Computed values

crystal & space group & system & functional & remark & result & experimental value \\
\hline
trigonal InAlNSb & P3m1 & - & DFT (LDA) & - & D(E) averaged from about 0.2 eV below to about 0.2 eV above EF 0.230 states/eV per atom & - \\
rhombohedral LaY4As5 & R-3m & - & DFT-r2SCAN & - & D(E) averaged from about 0.2 eV below to about 0.2 eV above EF 0.075 states/eV per atom & - \\
orthorhombic HfTiSi4 & Amm2 & shear strain of +3.6% between the [010] and [100] directions & r2SCAN+rVV10 & - & D(E) averaged from about 0.2 eV below to about 0.2 eV above EF 0.221 states/eV per atom & - \\
orthorhombic AgCu2Sn & Amm2 & +2% (100) biaxial strain & DFT-PBEsol & - & D(E) averaged from about 0.2 eV below to about 0.2 eV above EF 0.260 states/eV per atom; E_strained − E_unstrained 4.479 meV/atom; average in-plane normal stress (+ tensile, − compressive) 2.285 GPa & - \\
rhombohedral GaBAsSb & R3m & under 7.5 GPa & DFT-r2SCAN & - & D(E) averaged from about 0.2 eV below to about 0.2 eV above EF 0.316 states/eV per atom; avg. Fermi velocity vF 9.983 10⁵ m/s & - \\
TaWNi6 & P-6m2 & -1.6% biaxial strain in the (0001) plane & DFT-r2SCAN & - & D(E) averaged from about 0.2 eV below to about 0.2 eV above EF 0.475 states/eV per atom; E_strained − E_unstrained 10.29 meV/atom; average in-plane normal stress (+ tensile, − compressive) -9.019 GPa & - \\
Mo4SSeTe6 & - & freestanding sheet & DFT-PBE & - & D(E) averaged from about 0.2 eV below to about 0.2 eV above EF 0.317 states/eV per atom & - \\
SiGa & P63mc & at 2 GPa & DFT-r2SCAN & - & D(E) averaged from about 0.2 eV below to about 0.2 eV above EF 0.359 states/eV per atom; avg. Fermi velocity vF 9.593 10⁵ m/s & - \\
δ-titanium(II) hydride & - & under uniaxial strain of +2.4% in the [111] direction, other dimensions fixed & DFT-r2SCAN & - & D(E) averaged from about 0.2 eV below to about 0.2 eV above EF 0.519 states/eV per atom; avg. Fermi velocity vF 1.902 10⁵ m/s; E_strained − E_unstrained 0.642 meV/atom; applied uniaxial stress (σ > 0 for tension) 2.491 GPa & - \\
PbSi2Ge3 & P3m1 & +2.25% biaxial strain in the (0001) plane & LAK & - & D(E) averaged from about 0.2 eV below to about 0.2 eV above EF 0.077 states/eV per atom; E_strained − E_unstrained 10.49 meV/atom; average in-plane normal stress (+ tensile, − compressive) 2.819 GPa & - \\
tetragonal CuAlSn & I4mm & - & DFT-PBE & - & D(E) averaged from about 0.2 eV below to about 0.2 eV above EF 0.376 states/eV per atom; avg. Fermi velocity vF 11.64 10⁵ m/s & - \\
WV3Si2Ge2 & Pm & +1.5% shear strain between [010] and [100] & DFT-r2SCAN & - & D(E) averaged from about 0.2 eV below to about 0.2 eV above EF 0.581 states/eV per atom; E_strained − E_unstrained 0.113 meV/atom; τ 0.093 GPa & - \\
SiSn & R3m & -2.25% uniaxial strain along [11-20], other dimensions held & revPBE+D3(BJ) & - & D(E) averaged from about 0.2 eV below to about 0.2 eV above EF 0.110 states/eV per atom & - \\
cubic elemental silicon & Pm-3m & - & DFT (LDA) & - & D(E) averaged from about 0.2 eV below to about 0.2 eV above EF 0.433 states/eV per atom & - \\
cubic perovskite BaMoO3 & Pm-3m & at 15 GPa & PW91+U & - & D(E) averaged from about 0.2 eV below to about 0.2 eV above EF 0.357 states/eV per atom & - \\
trigonal TaRuN2 & P3m1 & - & DFT-PBEsol & - & D(E) averaged from about 0.2 eV below to about 0.2 eV above EF 0.368 states/eV per atom; avg. Fermi velocity vF 5.480 10⁵ m/s & - \\
epsilon-tantalum(III) nitride & P-62m & - & DFT-PBEsol & - & D(E) averaged from about 0.2 eV below to about 0.2 eV above EF 0.096 states/eV per atom & - \\
trigonal ZrPtSSe3 & P3m1 & - & PBE+D3(BJ) & - & D(E) averaged from about 0.2 eV below to about 0.2 eV above EF 0.160 states/eV per atom & - \\
tetragonal HfPbGe2 & P-4m2 & - & PW91 & doubtful & D(E) averaged from about 0.2 eV below to about 0.2 eV above EF 0.229 states/eV per atom & - \\
orthorhombic MnFePd3Ni3 & Amm2 & +3% (001) biaxial strain, out-of-plane dimension fixed & DFT-PBEsol & - & D(E) averaged from about 0.2 eV below to about 0.2 eV above EF 0.722 states/eV per atom; DOS spin polarization near EF -49.84 %; largest on-site spin moment 3.639 Bohr magnetons; E_strained − E_unstrained 26.59 meV/atom; average in-plane normal stress (+ tensile, − compressive) 11.14 GPa & - \\
LaPd5 & P6/mmm & - & DFT-PBE & - & D(E) averaged from about 0.2 eV below to about 0.2 eV above EF 0.876 states/eV per atom & - \\
tetragonal LaCu2Sn2 & P4/nmm & - & DFT-PBE & doubtful: the k-mesh, or the interpolation on it, may be too coarse & D(E) averaged from about 0.2 eV below to about 0.2 eV above EF 0.357 states/eV per atom & - \\
cubic Zn3Mn & Pm-3m & - & DFT (LDA) & not the ground state & D(E) averaged from about 0.2 eV below to about 0.2 eV above EF 0.550 states/eV per atom; avg. Fermi velocity vF 3.898 10⁵ m/s; DOS spin polarization near EF 9.64 %; largest on-site spin moment 2.022 Bohr magnetons & Zn3Mn (α): ordered moment 2.5 μB (for Mn, neutron diffraction) \\
monoclinic FeCoB2 & P2_1/m & uniaxial strain ∥ [001]: +4.5% & DFT-PBEsol & - & D(E) averaged from about 0.2 eV below to about 0.2 eV above EF 0.656 states/eV per atom; DOS spin polarization near EF -64.80 %; largest on-site spin moment 1.103 Bohr magnetons; applied uniaxial stress (σ > 0 for tension) 10.60 GPa & - \\